Relaxed structures from a DFT study of the aqueous cleavage of the Si-O bond of SiF-O at a corner of the prism Si6O9, on the edge between its two triangles, whose other corners bear H (a cluster model of SiO2) by HF2⁻; 3 further explicit waters

They can include metastable forms and fragments. Learned potentials proposed many of the starting structures.

The products' complex (3 F, 12 H, 12 O and 6 Si atoms, charge -1, singlet), relaxed in B3LYP-D4 in a continuum of water:
33
pbc="F F F"
F 2.152 1.886 2.424
Si 1.336 1.47 1.006
O -0.203 1.521 1.79
Si -1.647 2.058 1.331
O -2.801 0.924 1.644
Si -3.31 -0.51 1.073
O -3.361 -0.472 -0.572
Si -2.252 -0.913 -1.705
O -1.371 0.386 -2.137
Si -0.578 1.617 -1.381
O -1.615 2.304 -0.302
O 0.67 0.989 -0.564
O -1.289 -2.029 -0.976
Si -1.167 -2.591 0.572
O -2.225 -1.684 1.452
O 0.348 -2.462 1.128
F 1.322 3.098 0.523
F 1.609 -0.176 1.376
O 3.999 -0.937 -0.559
O 1.658 -1.21 -1.86
O 3.089 1.401 0.183
H -2.068 3.29 2.005
H -4.628 -0.813 1.626
H -2.905 -1.47 -2.886
H -0.209 2.59 -2.412
H -1.534 -4.007 0.631
H 0.794 -1.583 1.193
H 3.18 -1.232 -1.035
H 4.099 -1.547 0.188
H 1.004 -1.908 -1.703
H 1.297 -0.427 -1.375
H 3.155 1.952 -0.615
H 3.452 0.487 -0.065

An intermediate (3 F, 12 H, 12 O and 6 Si atoms, charge -1, singlet), relaxed in B3LYP-D4 in a continuum of water:
33
pbc="F F F"
F -1.22 1.475 2.642
Si -0.911 0.839 1.172
O 0.579 0.169 0.867
Si 1.831 0.454 -0.135
O 1.549 -0.294 -1.568
Si 0.416 -0.294 -2.743
O 0.297 1.221 -3.374
Si -0.686 2.48 -2.97
O 0.068 3.395 -1.848
Si 0.612 3.129 -0.315
O 1.884 2.076 -0.403
O -0.535 2.403 0.551
O -2.029 1.804 -2.307
Si -2.261 0.366 -1.533
O -1.05 -0.612 -2.078
O -2.116 0.541 0.069
F 0.569 -3.39 -0.051
F -1.579 -2.761 0.435
O 2.069 -2.84 2.113
O 0.286 -1.634 3.781
O -1.42 -0.777 1.987
H 3.089 -0.035 0.421
H 0.77 -1.271 -3.768
H -1.014 3.292 -4.137
H 1.05 4.411 0.235
H -3.574 -0.18 -1.861
H 0.722 -0.903 4.246
H 1.566 -3.022 1.285
H 2.805 -2.27 1.843
H 0.99 -2.041 3.211
H -0.456 -3.089 0.166
H -1.512 -1.559 1.351
H -0.791 -1.083 2.717

An intermediate (3 F, 12 H, 12 O and 6 Si atoms, charge -1, singlet), relaxed in B3LYP-D4 in a continuum of water:
33
pbc="F F F"
F -1.256 -1.738 2.808
Si -0.061 -0.915 1.929
O 0.795 -2.337 1.752
Si 1.939 -2.977 0.794
O 1.227 -3.59 -0.554
Si 0.295 -3.06 -1.784
O 1.097 -1.866 -2.586
Si 1.074 -0.233 -2.398
O 2.231 0.198 -1.332
Si 2.542 -0.156 0.249
O 2.94 -1.755 0.339
O 1.203 0.058 1.123
O -0.403 0.125 -1.758
Si -1.429 -0.78 -0.821
O -1.053 -2.347 -1.175
O -1.173 -0.514 0.747
F -1.66 2.815 2.479
F 0.134 0.063 3.231
O 0.323 2.656 1.152
O -3.243 2.664 0.222
O -0.908 2.935 -1.235
H 2.68 -4.043 1.464
H -0.033 -4.17 -2.67
H 1.28 0.456 -3.667
H 3.665 0.678 0.676
H -2.811 -0.474 -1.177
H -2.809 2.737 1.099
H -0.773 2.73 1.931
H 0.662 1.726 1.162
H -3.876 3.397 0.192
H -1.805 2.884 -0.823
H -0.033 2.793 0.231
H -0.76 2.043 -1.599

An intermediate (3 F, 12 H, 12 O and 6 Si atoms, charge -1, singlet), relaxed in B3LYP-D4 in a continuum of water:
33
pbc="F F F"
F 3.378 0.323 1.269
Si 1.836 0.728 0.663
O 0.229 1.209 -0.091
Si -1.219 1.663 0.47
O -2.321 0.5 0.059
Si -2.393 -1.121 0.226
O -2.489 -1.498 1.823
Si -1.292 -1.789 2.921
O -0.9 -0.385 3.653
Si -0.135 0.982 3.115
O -1.181 1.776 2.107
O 1.15 0.573 2.266
O -0.02 -2.344 2.051
Si 0.45 -2.123 0.477
O -0.989 -1.791 -0.316
O 1.516 -0.965 0.28
F 2.548 0.906 -0.91
F 2.155 2.39 0.937
O -0.547 -1.478 -3.058
O -0.014 0.99 -2.625
O 2.347 1.588 -3.452
H -1.696 2.924 -0.105
H -3.541 -1.642 -0.511
H -1.73 -2.761 3.919
H 0.126 1.815 4.293
H 0.953 -3.399 -0.041
H -1.349 -1.626 -3.585
H 0.14 1.048 -1.603
H -0.781 -1.746 -2.142
H 0.868 1.25 -3.07
H -0.229 0.013 -2.855
H 2.648 1.457 -2.523
H 2.481 2.53 -3.642

An intermediate (3 F, 12 H, 12 O and 6 Si atoms, charge -1, singlet), relaxed in B3LYP-D4 in a continuum of water:
33
pbc="F F F"
F -0.734 -1.32 2.225
Si 0.059 0.147 1.966
O 1.109 -0.69 0.834
Si 2.575 -0.445 0.206
O 2.452 -0.521 -1.439
Si 1.435 0.158 -2.517
O 1.655 1.789 -2.527
Si 0.933 2.977 -1.644
O 1.804 3.245 -0.293
Si 2.082 2.321 1.049
O 3.072 1.072 0.613
O 0.685 1.699 1.532
O -0.544 2.38 -1.227
Si -1.157 0.861 -1.157
O -0.113 -0.075 -2.01
O -1.264 0.352 0.408
F 1.082 -0.06 3.282
F -1.148 0.907 2.872
O -3.522 -0.722 0.878
O -2.827 -3.172 0.037
O -0.133 -2.912 -0.319
H 3.58 -1.428 0.617
H 1.657 -0.412 -3.843
H 0.812 4.208 -2.418
H 2.759 3.169 2.032
H -2.497 0.801 -1.738
H -3.34 -1.672 0.633
H -2.96 -3.901 0.66
H -3.743 -0.732 1.822
H 0.008 -2.741 -1.262
H -1.844 -3.095 -0.07
H 0.24 -2.121 0.136
H -2.175 -0.069 0.662

The reactants' complex (3 F, 12 H, 12 O and 6 Si atoms, charge -1, singlet), relaxed in B3LYP-D4 in a continuum of water:
33
pbc="F F F"
F 0.708 -1.433 2.653
Si 0.88 -0.416 1.452
O 2.435 0.067 1.398
Si 3.391 0.456 0.112
O 3.257 2.063 -0.151
Si 2.096 3.17 -0.462
O 1.284 2.714 -1.818
Si -0.054 1.787 -2.036
O 0.4 0.236 -2.257
Si 1.231 -0.926 -1.463
O 2.746 -0.349 -1.165
O 0.558 -1.124 0.029
O -0.889 1.876 -0.612
Si -0.412 2.263 0.92
O 0.98 3.114 0.748
O -0.078 0.863 1.701
F -2.241 -1.59 1.658
F -2.414 -0.718 3.814
O -1.213 -3.716 0.488
O -2.93 -0.291 -0.528
O -1.745 -2.406 -1.975
H 4.784 0.097 0.346
H 2.686 4.495 -0.597
H -0.859 2.244 -3.161
H 1.282 -2.161 -2.229
H -1.434 3.006 1.643
H -2.326 -1.1 2.866
H -1.81 -4.46 0.656
H -1.597 -2.958 0.997
H -2.679 -0.726 0.326
H -2.351 0.487 -0.586
H -1.516 -2.95 -1.191
H -2.171 -1.615 -1.577

An intermediate (3 F, 12 H, 12 O and 6 Si atoms, charge -1, singlet), relaxed in B3LYP-D4 in a continuum of water:
33
pbc="F F F"
F 2.387 0.1 -1.17
Si 1.28 -1.005 -0.399
O 0.334 -2.16 0.501
Si -0.854 -2.169 1.577
O -2.287 -2.565 0.852
Si -3.146 -2.023 -0.423
O -3.579 -0.454 -0.157
Si -2.801 0.947 -0.543
O -1.887 1.409 0.728
Si -0.558 0.748 1.453
O -1.027 -0.648 2.201
O 0.519 0.368 0.331
O -1.836 0.594 -1.821
Si -1.178 -0.835 -2.351
O -2.198 -2.002 -1.76
O 0.311 -1.046 -1.825
F 1.846 3.506 0.328
F 2.292 -2.261 -0.915
O 3.192 1.574 1.801
O 1.302 2.429 -1.765
O 2.526 -0.903 1.142
H -0.648 -3.127 2.666
H -4.326 -2.862 -0.614
H -3.759 2.001 -0.868
H -0.085 1.709 2.451
H -1.225 -0.864 -3.814
H 0.343 2.294 -1.839
H 2.693 2.256 1.302
H 2.982 1.742 2.733
H 1.676 1.523 -1.612
H 1.58 3.073 -0.561
H 2.78 0.039 1.385
H 3.351 -1.389 0.988
